When the (010) surface of orthorhombic Hf$_{5}$C$_{4}$N (space group Immm, no. 71) (d$_{slab}$ = 9.2 Å) is calculated with optPBE-vdW, the electronic density of states near the Fermi level (within about 0.2 eV) is 0.208 states/eV per atom.
When the (110) surface of cubic potassium hexafluorogermanate (d$_{slab}$ = 8.7 Å) is calculated with r2SCAN+D3(BJ), the E$_{vac}$ − E$_{CBM}$ is 1.79 eV.
When the (100) surface of Tl2HgSnTe4 (space group I-42m) (4.2 Å film) is calculated with HSE06, the γ$_{surf}$ is 0.16 J/m².
When the (110) surface of monoclinic BiCaS$_{2}$Br (space group C2/m, no. 12) (d$_{slab}$ = 7.7 Å) is calculated with r2SCAN, the γ$_{surf}$ is 0.40 J/m².
We ran N12 on a (100)-oriented AgCuAl2Te4 surface (space group I-42m, tetragonal) (slab thickness = 15.2 Å) and found that its calculated E$_{g}$^dir is 0.620 eV.
We ran WC on Zr3SiO (space group Cmcm) and found that its electronic density of states near the Fermi level (within about 0.4 eV) is 0.454 states/eV per atom.
When the (010) surface of Ca2Pt2Cd (space group Immm) (8.7 Å film) is calculated with BEEF-vdW, the vacuum work function is 3.59 eV.
We ran PBEsol+SOC on neutral H in an interstitial position (H$_\text{i}$) in trigonal MnRa$_{2}$F$_{6}$ (space group P$\bar{3}$m1, no. 164) (27 atoms/cell) and found that its net magnetic moment of the simulation cell (spin only) is 15.99 μ_B, its maximum site-projected spin moment is 4.526 μ_B and its maximum absolute site-resolved orbital moment m$_{orb}$ is 0.000 μ_B.
We ran PBEsol on a film, in (001) orientation, of Ta$_{3}$Hf$_{2}$ (roughly 9 Å in thickness, corresponding to a {433} face of the cubic parent) and found that its electronic density of states near the Fermi level (within about 0.2 eV) is 1.191 states/eV per atom.
When N substituting for O in a sheet of CdSn2O2Br2 (25% N) is calculated with HSE06 (remark: doubtful), the vacuum work function is 5.91 eV.
When a neutral In monovacancy (VIn) in hexagonal In$_{2}$Mg$_{3}$Ca$_{3}$ (space group P$\bar{6}$2m, no. 189) (24-atom cell, μ$_{i}$ = μ$_{i}$(pure element)) is calculated with r2SCAN, the E$_{form}$ is 1.44 eV.
We ran PBEsol on the (010) surface of orthorhombic Ni$_{5}$Ge (space group Cmmm, no. 65) (d$_{slab}$ = 10.4 Å) and found that its average nearest-neighbor distance ⟨d$_{NN}$⟩ is 2.427 Å, its slab thickness d between the centres of the outermost atoms is 8.517 Å and its closest atom–atom distance is 2.413 Å.